{"formula": "gaseous AsOF3", "case": "name: trifluorooxoarsenic", "xc": "G0W0@ωB97X-D3(BJ)//ωB97X-D3(BJ)", "ionisation energy of occupied level 1, counted from the highest, degenerate levels grouped [eV]": 13.2, "ionisation energy of occupied level 2, counted from the highest, degenerate levels grouped [eV]": 15.4, "ionisation energy of occupied level 3, counted from the highest, degenerate levels grouped [eV]": 16.9, "ionisation energy of occupied level 4, counted from the highest, degenerate levels grouped [eV]": 17.7, "ionisation energy of occupied level 5, counted from the highest, degenerate levels grouped [eV]": 18.5, "ionisation energy of occupied level 6, counted from the highest, degenerate levels grouped [eV]": 19.6}
{"formula": "NbC", "sg": "Fm-3m", "case": "bound Cl–vacancy pair, with the vacancy on the C site,, Cl with 6 Nb and 12 C neighbors, including C vacancy formation, chemical potentials from gaseous Cl2 for Cl and the pure element for C", "xc": "PBEsol on rescaled r²SCAN geometries", "remark": "not checked against measurements; the defect's cell may have distorted, which slightly raises its energy", "solution energy E_sol excluding zero-point energy [eV]": 2.07, "solution energy E_sol with r²SCAN ZPE [eV]": 2.11}
{"formula": "clean α-Al2O3(0001)", "case": "O atom (bonded to W, and to Al of the surface) of intact adsorbed WOCl4, at a coverage of 0.73/nm²", "xc": "PBEsol ΔSCF on r²SCAN+rVV10 geometries", "remark": "its lab check passed, but had no case like this; partly dissociated, with a bond stretched by over 18%; at best metastable, as a reacted form is lower; a bond of the surface opens; less sure, as electrons probably drifted into a level that the hole pulls down", "binding energy E_b of the oxygen 1s level with respect to the vacuum level of the surface without adsorbates (calibrated to one measured line) [eV]": 537.48, "binding energy offset of the oxygen 1s photoemission peak from the substrate's own peak [eV]": 2.02}
{"formula": "reaction Ni(Cp)* → Ni* + (Cp)* on Al-terminated Ni2Al3(10-11)", "xc": "harmonic transition-state theory on optB88-vdW//rev-vdW-DF2", "remark": "the same calculation in rev-vdW-DF2 missed its lab check on barriers; a much lower path may exist", "log10 of the forward rate coefficient in s⁻¹ at 200 °C": -1.5, "log10 of the forward rate coefficient in s⁻¹ at 300 °C": 0.8, "log10 of the forward rate coefficient in s⁻¹ at 400 °C": 2.5, "log10 of the reverse rate constant in s⁻¹ at 300 °C, per site at unit coverages": 6.4}
{"formula": "bare W(110)", "case": "C atom (bonded to 3 C, and to W of the surface) of intact adsorbed (2,4-dimethylpentadienyl)(ethylcyclopentadienyl)ruthenium, coverage 0.88 per nm²", "xc": "RPBE ΔSCF on r²SCAN+rVV10 geometries", "remark": "its lab check passed, but had no case like this; partly dissociated, with a bond stretched by over 18%", "binding energy of the C 1s photoemission line (zero at the Fermi level, calibrated using one measured line) [eV]": 284.15}
{"formula": "reaction ScCp2Cl* → ScCpCl* + (Cp)* on Al/Sc-terminated Al3Sc(111) precovered with 3.4 CH3CH(CH2)CH3 per nm²", "case": "periodic surface cell of 2.03 square nanometres", "xc": "harmonic transition-state theory on RPBE//rev-vdW-DF2", "remark": "DFT didn't follow the whole path; may be too fast, as any rise to the separated fragments isn't counted; the reactant is unbound in this method, so this means little", "log10 of the forward rate coefficient in s⁻¹ at 200 °C": -36.2, "log10 of the forward rate coefficient in s⁻¹ at 300 °C": -28.0, "log10 of the forward rate coefficient in s⁻¹ at 400 °C": -22.2}
{"formula": "BN", "sg": "F-43m", "case": "interstitial cobalt diffusion, path: the lowest for long-range travel, charge +1", "xc": "HSE", "remark": "a rival form or path lies close; not checked against measurements", "lowest eigenvalue of the saddle-point elastic dipole tensor relative to the orientation-averaged ground state (positive for lattice expansion) [eV]": -14.5, "ΔP_2 (ΔP_1 ≤ ΔP_2 ≤ ΔP_3), principal values of the saddle-point elastic dipole minus the orientation-averaged ground-state dipole, positive = expansive [eV]": 10.4, "ΔP_max, largest principal elastic dipole of the transition state after subtracting the orientation-averaged ground-state dipole (positive for dilatation of the crystal) [eV]": 22.1}
{"formula": "MoSi2", "sg": "I4/mmm", "case": "interstitial iridium diffusion", "xc": "optB86b-vdW on r²SCAN geometries", "remark": "not checked against measurements; may not be converged with the cell's size", "solution energy at the highest saddle point, relative to bulk Ir [eV]": 7.22}
{"formula": "the reaction Ni(CO)4* → Ni(CO)3* + CO* on Ni-terminated δ-Ni2Si(100) (axes b < a < c) precovered with 4.8 I per nm²", "case": "1.05 nm² cell", "xc": "rev-vdW-DF2", "remark": "the saddle has no imaginary mode on a rigid slab; the layer rearranges into a higher form than its reference, and a lower one may exist", "breaking Ni-C bond distance at the TS [Å]": 2.37, "net adsorbate charge at the transition state from Bader analysis [e]": -0.63, "ZPE correction to the forward barrier [eV]": 0.00}
{"formula": "AlNi", "sg": "Pm-3m", "case": "vanadium diffusion by exchange with a vacancy, Al-site substitutional–vacancy pair, vacancy also on the Al site", "xc": "r²SCAN", "Bader charge on V at the saddle point [e]": 1.13, "magnetic moment of V at the transition state [μ_B]": 1.47, "relaxation volume at the saddle point [Å3]": -0.8, "shortest V-Ni interatomic distance at the saddle point [Å]": 2.32}
{"formula": "TS2 structure on the Sn–O cleavage pathway of Sn(OH)3-OSn(OH)3 (a molecular model of SnO2) reacting with H3PO4 in water", "case": "no further explicit waters, etchant at 1 mol/L, a path on which the metal first binds the new group; at this point: Sn-O forms and H transfer", "xc": "B3LYP-D4/C-PCM", "r(Sn–O_leaving) [Å]": 2.154, "abs(ν_imag) [1/cm]": 103, "interatomic distance r(Sn-O) for the developing bond [Å]": 2.665, "angle between the forming bond and the leaving-group bond [degrees]": 65}
{"formula": "TaLiO3", "sg": "R3c", "case": "LiNbO3-type, equibiaxial tensile strain in the (0001) plane, relaxed along the plane normal", "xc": "r²SCAN", "remark": "the structure may change to another form before the highest stress; past the first instability in r2SCAN", "strain energy E_s at biaxial strain ε = 12.8% [meV/atom]": 167.7, "strain energy E_s at biaxial strain ε = 13% [meV/atom]": 173.1, "strain energy E_s at biaxial strain ε = 13.2% [meV/atom]": 178.9, "strain energy E_s at biaxial strain ε = 13.5% [meV/atom]": 184.7, "strain energy E_s at biaxial strain ε = 13.8% [meV/atom]": 190.9, "strain energy E_s at biaxial strain ε = 14% [meV/atom]": 197.0}
{"formula": "amorphous SiO2 surface at a coverage of 4.1 OH per nm²", "case": "Cl atom (in ClP; bonded to P) of the adsorbed product of the step O-H* + O-PCl2* → (O)2PCl* + HCl (earlier: PCl3 binds at O-H and loses Cl as HCl), at a coverage of 0.69/nm²", "xc": "r²SCAN ΔSCF on r²SCAN+rVV10 geometries", "remark": "its lab check passed, but had no case like this; one small patch, and a learned potential made the glass; the surface is metastable, as it has a lower form; the product may have lower forms", "binding energy E_b of the chlorine 2p3/2 level with respect to the vacuum level of the surface without adsorbates (calibrated to one measured line) [eV]": 205.38}
{"formula": "NbOI2-structured monolayer NbOCl2", "case": "under +4% uniaxial strain along the halogen-bridged direction, M–O chain axis clamped, relaxed from polar starting geometry", "xc": "PBEsol with spin-orbit coupling", "remark": "not checked against measurements", "valence band maximum relative to the vacuum above (at X) [eV]": -5.849, "E_C(Y) − E_vac,top [eV]": -5.189}
{"formula": "GaP (F-43m) with a substitutional beryllium concentration of 1.5×10²¹ cm⁻³ (6.25% of the gallium sublattice)", "case": "periodic dopants in charge state q = 0, undoped lattice parameters from r2SCAN, w/o SOC", "xc": "r²SCAN", "remark": "not checked against measurements", "free-hole count per dopant": 1}
{"formula": "Pt on W's site in amorphous Ru46W28N26", "case": "mean over sites", "xc": "r²SCAN", "remark": "a learned potential made the glass", "net Bader charge of Pt [e]": -0.30, "QTAIM atomic volume of Pt [Å3]": 16.9, "atomic magnetic moment of Pt [μ_B]": 0, "nearest-neighbour distance from Pt [Å]": 2.17}
{"formula": "CdSe cluster model Cd(OH)(H2O)2-SeH in the intermediate state of its Cd–Se bond-breaking reaction with HCl in water", "case": "3 further explicit waters, etchant at 1 mol/L, its parts already together, a path on which the metal first binds the new group; at this point: with the bond whole and a new group other than water on the metal", "xc": "ωB97M-V/SMD//B3LYP-D4", "Cd–Se(leaving group) Wiberg bond index": 0.41, "net atomic charge of the cadmium centre from intrinsic atomic orbitals [e]": 1.41, "IAO charge on the leaving Se [e]": -0.72, "Wiberg index of the Cd–Cl bond just formed": 0.24}
{"formula": "P", "sg": "Cmce", "case": "black-phosphorus-type structure, axes a < c < b, in tension along [010], other stresses relaxed", "xc": "r²SCAN+rVV10", "gap between the layers (at 0% tensile strain) [Å]": 3.223, "gap between the layers (at 1% tensile strain) [Å]": 3.276, "gap between the layers (at 2.5% tensile strain) [Å]": 3.355, "gap between the layers (at 5% tensile strain) [Å]": 3.489}
{"formula": "SiC", "sg": "F-43m", "case": "in biaxial tension in (110), equal strains in the plane, free along its normal", "xc": "r²SCAN", "relative volume change at 12% biaxial strain [%]": 23.6, "relative volume change at 14% biaxial strain [%]": 28.0, "relative volume change at 16% biaxial strain [%]": 32.5, "relative volume change at 18% biaxial strain [%]": 37.1, "relative volume change at 20% biaxial strain [%]": 41.9, "relative volume change at 22% biaxial strain [%]": 46.7}
{"formula": "ZrHfO4", "sg": "Pc", "case": "tungsten–oxygen defect pair (W_Hf–O_i), polar orthorhombic phase, Hf and Zr in alternate (001) planes, charge +1, spin 1/2, about C1 symmetry, nucleus: Zr with 8 O at 2.13 to 2.46 Å, 4.4 Å from the atom with the most spin", "xc": "HSE", "remark": "this charge is never the stable one", "Voronoi spin population of the atom [electrons]": 0.011, "local p-channel spin population (PAW-sphere projection) [electrons]": 0.001, "d-projected spin magnetization within the atom's PAW sphere [electrons]": 0.005}
{"formula": "elementary step Zr(C2H5)Cl3* → ZrCl3* + C2H5* on the Al-terminated D0₂₃-ZrAl3(110) slab", "xc": "harmonic transition-state theory on rev-vdW-DF2", "remark": "this method missed its lab check on barriers", "log10 of the forward rate coefficient in s⁻¹ at 200 °C": 7.7, "log10 of the forward rate coefficient in s⁻¹ at 300 °C": 8.9, "log10 of the forward rate coefficient in s⁻¹ at 400 °C": 9.7, "log10 of the reverse rate constant in s⁻¹ at 300 °C, per site at unit coverages": 11.1}
{"formula": "cassiterite (SnO2)", "case": "indium–niobium defect pair (In_Sn–Nb_Sn), charge +1, spin 1/2, about Cs symmetry, nucleus: Sn with 6 O at 1.99 to 2.16 Å, 2.16 Å from the atom with the most spin", "xc": "HSE", "remark": "the isotropic part lacks core polarization", "smallest-magnitude principal value of the ¹¹⁹Sn hyperfine tensor [MHz]": 107, "A(¹¹⁹Sn) principal value (middle in magnitude) [MHz]": 111, "tin-119 hyperfine tensor eigenvalue with the largest absolute value [MHz]": 122}
{"formula": "bare Ge(100), with buckled dimers (p(2×2))", "case": "surface Ge atom (bonded to 3 Ge, and to C of the adsorbate; 0.4 Å below the adsorbate-free surface's top heavy atom) beside the adsorbed product of the step InMe3 → InMe2* + Me*, coverage 0.78 per nm²", "xc": "PBEsol ΔSCF on r²SCAN+rVV10 geometries", "remark": "its lab check passed, but had no case like this; a 3p hole stands in for the 3d one; the product may have lower forms", "binding energy E_b of the germanium 3d5/2 level with respect to the vacuum level of the surface without adsorbates (calibrated to one measured line) [eV]": 33.87, "binding energy offset of the germanium 3d5/2 photoemission peak from the substrate's own peak [eV]": 0.05}
{"formula": "O vacancy with added NH near the interface of SiO2 on Si(001) (model 2)", "case": "at a depth of 5.2 Å in amorphous SiO2 from interface 1", "xc": "r²SCAN", "remark": "one site in one model; this method missed its lab check", "N–H bond length in charge state 0 [Å]": 1.015, "harmonic N-H stretch frequency at charge 0 [1/cm]": 3527, "anharmonic ν(N-H), q = 0 [1/cm]": 3387, "harmonic ν̃(N–D) for defect charge 0 [1/cm]": 2577, "anharmonic N-D stretching frequency, charge state 0 [1/cm]": 2502}
{"formula": "gaseous GeMeF2", "case": "name: difluoro(methyl)germanium", "xc": "G0W0@ωB97X-D3(BJ)//ωB97X-D3(BJ)", "remark": "not checked against measurements", "ionisation energy of occupied level 13, counted from the highest, degenerate levels grouped [eV]": 16.0, "ionisation energy of occupied level 14, counted from the highest, degenerate levels grouped [eV]": 16.2, "ionisation energy of occupied level 15, counted from the highest, degenerate levels grouped [eV]": 18.3, "ionisation energy of occupied level 16, counted from the highest, degenerate levels grouped [eV]": 18.7, "ionisation energy of occupied level 17, counted from the highest, degenerate levels grouped [eV]": 23.7, "ionisation energy of occupied level 18, counted from the highest, degenerate levels grouped [eV]": 35.8}
{"formula": "GaN", "case": "beryllium–calcium defect pair (Be_Ga–Ca_Ga), energetically preferred configuration in each charge state", "xc": "r²SCAN", "remark": "the pair may not be bound; its two charges lie on unlike sites or axes; not checked against measurements", "double acceptor level (1−/2−) above E_v [eV]": 0.98, "d(E_T − E_V)/dp, -1/-2 level [meV/GPa]": 8, "pressure derivative of the (-1/-2) level depth below the conduction-band minimum [meV/GPa]": 28}
{"formula": "amorphous In-Ga oxide (In:Ga = 3:1)", "case": "In atom (with a share of the trapped electrons; neighbours O at 2.15, 2.24, 2.29 and 2.29 Å; nearest metal In at 2.88 Å; 2.81 Å from the defect) at interstitial H (charge -1; as a hydroxyl; nearest metals In at 2.5 Å, Ga at 2.7 Å, In at 2.8 Å, In at 2.8 Å and In at 3.1 Å)", "xc": "HSE06 ΔSCF on r²SCAN geometries", "remark": "not checked against measurements; a learned potential made the glass; metals trap two of the electrons, and in HSE06 such forms are almost never as stable as charge +1; without the cell's charged background, about 0.2 eV higher per unit of positive charge", "In 3d core-level shift (CLS) from the mean In binding energy in the pristine film [eV]": -0.52}
{"formula": "a-ZrO2 between two TiN(001) contacts (5.2 extra O/nm²)", "case": "added O atom (bonded to 5 Ti at 2.10 to 2.22 Å; 2.3 Å into the electrode from the electrode's outer plane) at interstitial O (2.3 Å into the electrode from the electrode's outer plane) in a stack", "xc": "r²SCAN", "remark": "one small model of the interface; includes a wider rearrangement of the stack; atoms move off their sites", "Bader atomic charge Q_B(O) in the electronic ground state [e]": -1.41}
{"formula": "breaking of the silicon-silicon bond in SiF3-SiH2SiH3 (a molecular model of silicon) by the OH⁻ ion in water", "case": "plus 3 explicit H2O, etchant conc. 1 M, proceeding associatively", "xc": "PBE0-D3(BJ)/SMD//B3LYP-D4", "remark": "this method missed its lab check; in ωB97M-V/SMD it lies below a neighboring minimum, so is no barrier from that side", "ΔG(TS2, 2 H transfers) vs. separated reactants at 25 °C [kJ mol⁻¹]": 11.3}
{"formula": "zinc-blende BP", "case": "platinum interstitial", "xc": "HSE", "remark": "a lower state may be missing; a further charge may be stable; this method missed its lab check", "minimum stable charge state [e]": 0.00}
{"formula": "Ir-substituted TaSi2(10-12) (Si-terminated, one Si → Ir, site depth 1.9 Å)", "xc": "rev-vdW-DF2", "remark": "this method missed its lab check on pure metals", "substitutional formation energy E_form (Ir supplied by solid iridium, Si removed to solid silicon) [eV]": 0.70, "segregation energy relative to the equivalent site 4.2 Å below the surface (negative if this site is favored) [eV]": -0.55}
{"formula": "sodium in place of an zirconium atom in amorphous Zr41Si11N48", "case": "sample mean, one value per site", "xc": "PBEsol on r²SCAN geometries", "remark": "not checked against measurements; a learned potential made the glass; other atoms move most in some hops; some hops don't start from their lowest state; some hops differ from the host atom's; sites were chosen for an easy hop of the host's atom", "activation energy of the vacancy hop relative to that of Zr itself (difference in barriers minus vacancy binding) [eV]": -1.31}